r²SCAN+rVV10 run on SO3(100) surface (P21/c, #14), terminated by a half layer of O over a half layer of S, a half layer of O, a half layer of S, a half layer of O and 2 O finished: average surface stress (fxx + fyy)/2 (positive in tension) = 0.0 N/m
r²SCAN run on TiW7 (Im-3m), (211) surface, ending in half a plane of W over TiW3 finished: average surface stress (fxx + fyy)/2 (positive in tension) = 3.4 N/m
r²SCAN run on Sr3Mg4In4(121) surface (Immm, #71), terminated by Mg over In finished: average surface stress (fxx + fyy)/2 (positive in tension) = 0.2 N/m
r²SCAN run on CuAu2F8(001) surface (P21/c, #14), terminated by a half layer of Au2F6 over F finished: average surface stress (fxx + fyy)/2 (positive in tension) = 0.0 N/m
r²SCAN+rVV10 run on Ba3NiAu(001) surface (C2/m, #12), terminated by Au over Ba finished: average surface stress (fxx + fyy)/2 (positive in tension) = -0.1 N/m
r²SCAN run on CaMn2Bi2(001) surface (P21/m, #11), terminated by Bi over Mn finished: average surface stress (fxx + fyy)/2 (positive in tension) = 0.1 N/m
r²SCAN+rVV10 run on NaCl-type CaSe(110) surface, terminated by a half layer of CaSe over CaSe finished: average surface stress (fxx + fyy)/2 (positive in tension) = 0.5 N/m
r²SCAN run on Fe2Ni (Cmcm), (131) surface, ending in Fe2Ni over Fe2Ni finished: average surface stress (fxx + fyy)/2 (positive in tension) = 2.0 N/m
r²SCAN run on Hf2GaC(10-10) surface (P63/mmc, #194), terminated by Ga (out of Hf2Ga) over 2 Hf (out of Hf2Ga) and 2 C finished: average surface stress (fxx + fyy)/2 (positive in tension) = 1.8 N/m
r²SCAN run on Sc4ZrO(100) surface (C2/c, #15), terminated by a half layer of O over Sc finished: average surface stress (fxx + fyy)/2 (positive in tension) = -0.4 N/m
r²SCAN+U run on BaCrP2O7(010) surface (P-1, #2), terminated by 2 O over Cr finished: average surface stress (fxx + fyy)/2 (positive in tension) = 0.6 N/m
r²SCAN run on Ti4GeSi3(100) surface (P21/m, #11), terminated by 2 Ti over GeSi finished: average surface stress (fxx + fyy)/2 (positive in tension) = 1.4 N/m
r²SCAN run on LaZnAsO(0001) surface (R-3m, #166), terminated by Zn over As finished: average surface stress (fxx + fyy)/2 (positive in tension) = 0.1 N/m
r²SCAN run on D023-ZrGa3(101) surface (I4/mmm, #139), terminated by a half layer of Ga over Ga, Ga and Zr finished: average surface stress (fxx + fyy)/2 (positive in tension) = 1.5 N/m
r²SCAN run on SrRu2As2 (I4/mmm), (103) surface, ending in Ru over As finished: average surface stress (fxx + fyy)/2 (positive in tension) = 0.9 N/m
r²SCAN run on Cu3Al(110) surface (P4/mmm, #123), terminated by a half layer of Cu over CuAl finished: average surface stress (fxx + fyy)/2 (positive in tension) = 2.0 N/m
r²SCAN run on TbCo2In(001) surface (Pmma, #51), terminated by In over Tb finished: average surface stress (fxx + fyy)/2 (positive in tension) = 0.6 N/m
r²SCAN run on Nb2S3 (P21/m), (10-1) surface, ending in S over S and S finished: average surface stress (fxx + fyy)/2 (positive in tension) = 0.5 N/m
r²SCAN run on Ti3RuO8(001) surface (Immm, #71), terminated by 2 O over Ti3RuO4 finished: average surface stress (fxx + fyy)/2 (positive in tension) = 1.6 N/m
r²SCAN run on PdIn (Pm-3m), (110) surface, ending in PdIn over PdIn finished: average surface stress (fxx + fyy)/2 (positive in tension) = 2.9 N/m
r²SCAN run on Sr3AuSn3(010) surface (C2/m, #12), terminated by Sr3AuSn3 over Sr3AuSn3 finished: average surface stress (fxx + fyy)/2 (positive in tension) = 0.2 N/m
r²SCAN+rVV10 run on Tl2Te3(001) surface (C2/c, #15), terminated by a half layer of Te over Te and Tl finished: average surface stress (fxx + fyy)/2 (positive in tension) = 0.3 N/m
r²SCAN run on ZrSi2(111) surface (Fddd, #70), terminated by Si over Si and Zr finished: average surface stress (fxx + fyy)/2 (positive in tension) = 0.0 N/m
r²SCAN+rVV10 run on B2 InTe(210) surface, terminated by a half layer of In over Te finished: average surface stress (fxx + fyy)/2 (positive in tension) = 0.0 N/m
r²SCAN run on MoCr2C(010) surface (Cmcm, #63), terminated by C over 2 Cr finished: average surface stress (fxx + fyy)/2 (positive in tension) = 3.1 N/m
r²SCAN run on La3CuO2S3(101) surface (Pnma, #62), terminated by S over La and S finished: average surface stress (fxx + fyy)/2 (positive in tension) = -0.2 N/m
r²SCAN+rVV10 run on BiPtTe (P213), (210) surface, ending in half a plane of Pt over BiTe finished: average surface stress (fxx + fyy)/2 (positive in tension) = 1.0 N/m
r²SCAN run on Ag3NSeO3(11-20) surface (R3c, #161), terminated by Ag over O finished: average surface stress (fxx + fyy)/2 (positive in tension) = 0.2 N/m
r²SCAN run on Cu2CdGeSe2S2(001) surface (C2, #5), terminated by a half layer of Cd over Se finished: average surface stress (fxx + fyy)/2 (positive in tension) = 1.0 N/m
r²SCAN run on L12 TiZn3(111) surface (Pm-3m, #221), terminated by TiZn3 over TiZn3 finished: average surface stress (fxx + fyy)/2 (positive in tension) = 1.1 N/m
r²SCAN run on Ag2PdF4 (I4/mmm), (101) surface, ending in AgF2 over Pd finished: average surface stress (fxx + fyy)/2 (positive in tension) = 0.4 N/m
r²SCAN+rVV10 run on Cs4Re6(CN)4S9(01-1) surface (P-1, #2), terminated by N over N and Cs finished: average surface stress (fxx + fyy)/2 (positive in tension) = 0.1 N/m